DFT results

Task: estimate the r2SCAN meta-GGA result for intermetallic Ca5Au4 (P2_1/c, no. 14).
Answer: interband ε2 (3 eV) 2.5 and interband ε2 (5 eV) 4.9

Task: estimate the r2SCAN+rVV10 result for La3NTeSe (P2_1/m, no. 11).
Answer: interband ε2 (3 eV) 3.8 and interband ε2 (5 eV) 8.0

Q: What does r2SCAN meta-GGA give for intermetallic ScRuSn (Cmcm, no. 63)?
A: The interband ε2 (0.5 eV) is 37, the interband ε2 (0.75 eV) is 23, the interband ε2 (1 eV) is 14, the interband ε2 (1.25 eV) is 19, the interband ε2 (1.5 eV) is 24 and the interband ε2 (2 eV) is 21.

Q: What does r2SCAN meta-GGA give for intermetallic RuPt2 (Immm, no. 71)?
A: The interband ε2 (0.5 eV) is 141, the interband ε2 (0.75 eV) is 89, the interband ε2 (1 eV) is 64, the interband ε2 (1.25 eV) is 61, the interband ε2 (1.5 eV) is 55 and the interband ε2 (2 eV) is 34.

Q: What does r2SCAN meta-GGA give for intermetallic ZrPdAl (P6_3/mmc, no. 194)?
A: The interband ε2 (0.5 eV) is 58, the interband ε2 (0.75 eV) is 33, the interband ε2 (1 eV) is 31, the interband ε2 (1.25 eV) is 36, the interband ε2 (1.5 eV) is 27 and the interband ε2 (2 eV) is 19.

Q: What does r2SCAN meta-GGA give for intermetallic U2Co2In (P4/mbm, no. 127)?
A: The interband ε2 (3 eV) is 17 and the interband ε2 (5 eV) is 11.

Task: estimate the r2SCAN meta-GGA result for La2Ni4InAs3 (P-4m2).
Answer: interband ε2 (0.5 eV) 55, interband ε2 (0.75 eV) 32, interband ε2 (1 eV) 17, interband ε2 (1.25 eV) 17, interband ε2 (1.5 eV) 16 and interband ε2 (2 eV) 15

Task: estimate the r2SCAN meta-GGA result for intermetallic Ba2AgIn4Sn3 (P-4m2, no. 115).
Answer: interband ε2 (0.5 eV) 59, interband ε2 (0.75 eV) 38, interband ε2 (1 eV) 29, interband ε2 (1.25 eV) 30, interband ε2 (1.5 eV) 31 and interband ε2 (2 eV) 21

Task: estimate the r2SCAN meta-GGA result for intermetallic Ba2Pd3PtIn4 (P-4m2, no. 115).
Answer: interband ε2 (0.5 eV) 68, interband ε2 (0.75 eV) 41, interband ε2 (1 eV) 36, interband ε2 (1.25 eV) 28, interband ε2 (1.5 eV) 22 and interband ε2 (2 eV) 12

Q: What does r2SCAN meta-GGA give for intermetallic V2WRu (P4/mmm, no. 123)?
A: The interband ε2 (3 eV) is 26 and the interband ε2 (5 eV) is 15.

Task: estimate the r2SCAN meta-GGA result for intermetallic Hf2Pt9Ga (P4/mmm, no. 123).
Answer: interband ε2 (0.5 eV) 19, interband ε2 (0.75 eV) 25, interband ε2 (1 eV) 27, interband ε2 (1.25 eV) 19, interband ε2 (1.5 eV) 23 and interband ε2 (2 eV) 34

Task: estimate the r2SCAN meta-GGA result for ScIr4B4 (scandium iridium boride) (P4_2/nmc, no. 137).
Answer: interband ε2 (0.5 eV) 33, interband ε2 (0.75 eV) 33, interband ε2 (1 eV) 23, interband ε2 (1.25 eV) 20, interband ε2 (1.5 eV) 21 and interband ε2 (2 eV) 21